Simulation summary

With PW91, we obtain for InWO₃ (No. 221) (starting from the R3̄c structure) (remark: doubtful: it includes the strain energy of another functional's geometry) a heat of formation of -1.59 eV per atom.
Calculations on Cd₂HgS₂Se (No. 44) with PET-OMAD-S (machine-learned potential) yield a heat of formation of -0.47 eV per atom.
Calculations on Sr₂Co₅Cd₅ (No. 187) with SevenNet-l3i5 (machine-learned potential) yield a heat of formation of 0.07 eV per atom.
With PBE, we obtain for Li₂ScAsS₄ (No. 12) a heat of formation of -1.18 eV per atom.
With PBEsol, we obtain for NaHgP (No. 129) a heat of formation of -0.12 eV per atom.
With PBEsol, we obtain for GaAlSb2 (P3m1) a heat of formation of -0.11 eV per atom.
With PBE, we obtain for MgZn₂O₃ (No. 156) a heat of formation of -1.88 eV per atom.
Calculations on YBi₂O₄Br (No. 123) with MACE-MPA-0 (machine-learned potential) yield a heat of formation of -2.16 eV per atom.
With PBEsol, we obtain for W₂VGeSi₅ (No. 8) (remark: doubtful: it includes the strain energy of another functional's geometry) a heat of formation of -0.40 eV per atom.
With rev-vdW-DF2, we obtain for BiTaTe4 (P-6m2) a heat of formation of -0.07 eV per atom.
Calculations on LiZnF3 (Pnma) with MS2 (remark: doubtful: it includes the strain energy of another functional's geometry) yield a heat of formation of -2.42 eV per atom.
Calculations on Ti₅RhAl₁₀ (No. 99) with r2SCAN yield a heat of formation of -0.53 eV per atom.
Calculations on HoCo₄C (No. 191) with PBE yield a heat of formation of -0.17 eV per atom.
Calculations on G-phase Sc₆Co₁₆Si₇ with PBE yield a heat of formation of -0.64 eV per atom.
Calculations on Nb4As3P (P1) (P1 order with 50% unlike pairs) with PBEsol yield a heat of formation of -0.84 eV per atom.
Calculations on Cd2ZnSeTe2 (P3m1) with PBEsol yield a heat of formation of -0.43 eV per atom.
Calculations on WVS₄ (No. 187) with PBEsol (remark: doubtful: it includes the strain energy of another functional's geometry) yield a heat of formation of -1.00 eV per atom.
With PET-OMat-S (machine-learned potential), we obtain for CaSnPbCl₆ (No. 149) a heat of formation of -1.69 eV per atom.
Calculations on In₃AlAs₄ (No. 47) with PET-MAD-S 1.6 (machine-learned potential) yield a heat of formation of 0.07 eV per atom.
Calculations on Ta2NbCN2 (Pm) with LDA (remark: doubtful: it includes the strain energy of another functional's geometry) yield a heat of formation of -1.13 eV per atom.
With PBEsol, we obtain for Co₄GeSi (No. 31) (remark: doubtful) a heat of formation of -0.33 eV per atom.
Calculations on Pb₃Ge₅ (No. 156) with PBEsol yield a heat of formation of 0.25 eV per atom.
With PBE, we obtain for HfZr2NbS8 (Pmm2) a heat of formation of -1.18 eV per atom.
With r2SCAN, we obtain for Ba₂TiReO₆ (No. 225) (remark: doubtful: it includes the strain energy of another functional's geometry) a heat of formation of -2.86 eV per atom.
With PBEsol, we obtain for In₂Ga₂AlSb₅ (No. 20) (remark: doubtful: it relaxed to a cell whose proportions differ from the given one's by over 8%) a heat of formation of -0.08 eV per atom.
With PBEsol, we obtain for GeTiCSn (No. 160) (remark: doubtful: it includes the strain energy of another functional's geometry) a heat of formation of 0.26 eV per atom.
With MACE-MPA-0 (machine-learned potential), we obtain for MgFeSn2H6 (Amm2) a heat of formation of 0.21 eV per atom.
Calculations on TiWN (No. 65) with PET-OMat-S (machine-learned potential) yield a heat of formation of -0.73 eV per atom.
In experiments on Cu2ZnSnSe4 (I-4), the formation enthalpy is -391.91 kJ/mol (298 K, calorimetry from elements). With PET-OMat-S (machine-learned potential), we obtain for Cu2ZnSnSe4 (Ama2) a heat of formation of -0.34 eV per atom.
Calculations on MgCuO₂ (No. 166) with PBEsol yield a heat of formation of -1.57 eV per atom.
Calculations on InGaAlAs3 (P3m1) with SevenNet-l3i5 (machine-learned potential) yield a heat of formation of -0.34 eV per atom.
Calculations on MgSiN₂ (No. 156) with PBE yield a heat of formation of -0.82 eV per atom.